First-principles data

According to DFT-HSE06, an added Cl atom (bonded to 2 Si at 2.25 to 2.26 Å with an angle of 105°; 0.2 Å into the Si from the interface) at a regular Si-Si bond with added Cl (charge +1; 1.5 Å into the Si from the interface) in a stack of SiO₂ film on the Si(001) substrate in model 2 (remark: one small model of the interface; the named bond stays whole, and another breaks) has a Cl IAO charge (ground state) of -0.14 e.